Computed values

VTa2NbO8 (Cmmm), -3% biaxial strain in the (010) plane / PBEsol / magnetic moment 0.23 μB per atom
GdSc (Pm-3m) / r²SCAN (remark: not the ground state) / magnetic moment 3.66 μB per atom
MnZr (Cmmm), with the lattice vectors of NbMn / PBE / magnetic moment 0.00 μB per atom
CrNbZrN3 (Imm2) / PBEsol / magnetic moment 0.34 μB per atom
Fe2O3 (R-3c) / r²SCAN / magnetic moment 1.32 μB per atom [observed: Fe2O3 (γ): saturation moment per atom = 0.46 μB (0 K)]
B2 FeCo (Pm-3m) / r²SCAN / magnetic moment 2.41 μB per atom [observed: saturation moment per atom = 2.4 μB (nearly complete atomic order)]
RuMnO4 (Cmmm) / PBEsol (remark: doubtful) / magnetic moment 0.25 μB per atom
NbFeBa2O6 (P4/mmm), (110) biaxial strain, ε = +1.6% / AM05 / magnetic moment 0.41 μB per atom